Calculated properties

Task: estimate the r2SCAN+rVV10 result for scandium(III) sulfide (space group Fddd).
Answer: V/N 21.1 A^3/atom

Q: What does PBEsol give for TiWB2 (space group Pmc21)?
A: The heat of formation is -0.84 eV per atom.

Task: estimate the r2SCAN result for BaNiAlSi2 (space group P-6m2).
Answer: heat of formation -0.53 eV per atom

Q: What does r2SCAN+rVV10 give for lanthanum magnesium platinum selenide (La$_{2}$MgPtSe$_{5}$) (space group Pc)?
A: The computed VBM–CBM gap is 0.86 eV.

Q: What does r2SCAN+rVV10 give for boron trifluoride (space group P2$_{1}$/c)?
A: The heat of formation is -3.02 eV per atom.

Task: estimate the r2SCAN result for strontium nickel zinc antimonide (Sr$_{3}$NiZn$_{2}$Sb$_{4}$) (space group P$\bar{1}$).
Answer: energy relative to the most stable decomposition products 53 meV per atom, cohesive energy of the solid 3.09 eV per atom and electronic density of states at the Fermi level N(E$_{F}$) 0.18 per eV per atom

Q: What does r2SCAN+rVV10 give for ZnSi$_{2}$O$_{5}$ (space group Cmme)?
A: The calculated density is 2.87 g cm⁻³, the energy relative to the most stable decomposition products is 49 meV per atom and the cohesive energy of the solid is 5.87 eV per atom.

Q: What does r2SCAN+U give for silver cobalt oxide (AgCo$_{2}$O$_{4}$) (space group Imma)?
A: The largest atomic magnetic moment is 0.32 Bohr magnetons, the μ$_{0M}$ is 0.16 T, the absolute DOS spin polarization at E$_{F}$ is 81 % and the ferromagnetic stabilization energy relative to the lowest competing magnetic order is 37 meV per magnetic atom.

Q: What does r2SCAN+U give for nickel palladium chloride (NiPdCl$_{4}$) (space group P2/m)?
A: The heat of formation is -0.81 eV per atom.

Q: What does r2SCAN give for BaCdPF (space group P4/nmm)?
A: The V/N is 22.5 A^3/atom.

Q: What does r2SCAN give for the (1$\bar{1}$0) facet of HgSiSF$_{6}$ (space group P$\bar{1}$) (remark: may be polar)?
A: The surface energy γ is 0.19 J m-2.

Task: estimate the r2SCAN+rVV10 result for CaCr2Se4 (space group Fd-3m).
Answer: calculated density 4.54 g cm⁻³, energy relative to the most stable decomposition products 141 meV per atom and cohesive energy of the solid 4.05 eV per atom